Computed values

crystal  symmetry  method  remark  result
TlMgAlI2Br4  C2  r²SCAN  doubtful  hole effective mass (harmonic mean over directions) 0.944 m₀
SrMgF4  I41/a  HSE06  doubtful  hole effective mass (harmonic mean over directions) 3.671 m₀
LiNa2AgI4  I-42m, tetragonal  PBEsol  -  hole effective mass (harmonic mean over directions) 2.111 m₀; isotropic shear modulus μ (Hill approximation) 2.05 GPa; aggregate Young's modulus Y (VRH) 5.89 GPa; elastic modulus C11 16.69 GPa; elastic modulus C12 14.16 GPa; elastic modulus C13 14.59 GPa
Ba4SiGeO8  Pmn21, orthorhombic  r²SCAN  doubtful  hole effective mass (harmonic mean over directions) 3.905 m₀
AuAlS2  P2/c, monoclinic  r²SCAN  -  hole effective mass (harmonic mean over directions) 0.379 m₀
Mg2CdZnO4  R-3m, rhombohedral  revTPSS  doubtful  hole effective mass (harmonic mean over directions) 1.056 m₀
BaSrBr2I2  Imma, orthorhombic  TASK  -  hole effective mass (harmonic mean over directions) 1.174 m₀
stannite Ag2ZnSiS4  -  PBEsol  doubtful: two programs disagree under PBEsol  hole effective mass (harmonic mean over directions) 0.999 m₀
Sr2Pb4Te5S  C2/m, monoclinic  PBEsol  -  hole effective mass (harmonic mean over directions) 0.190 m₀; isotropic shear modulus μ (Hill approximation) 22.81 GPa; aggregate Young's modulus Y (VRH) 58.16 GPa; polycrystalline Poisson's ratio ν (Hill average) 0.275; polycrystalline longitudinal elastic wave velocity vl 3.232 km/s
Al5As2Sb3  I-4m2, tetragonal  PBEsol  -  hole effective mass (harmonic mean over directions) 0.197 m₀; isotropic shear modulus μ (Hill approximation) 32.10 GPa; aggregate Young's modulus Y (VRH) 81.74 GPa; elastic modulus C11 109.7 GPa; elastic modulus C12 26.21 GPa
Ag2ZnSiS2TeSe  P1, triclinic  r²SCAN  -  hole effective mass (harmonic mean over directions) 0.835 m₀; maximum phonon frequency at Γ (simulation cell) 490.3 cm-1; mixing enthalpy with respect to C2 Ag2ZnSiS2Te2 and C2 Ag2ZnSiS2Se2 3.917 meV/atom
LiCaAs  P-6m2, hexagonal  r²SCAN+D3(BJ)  -  hole effective mass (harmonic mean over directions) 0.732 m₀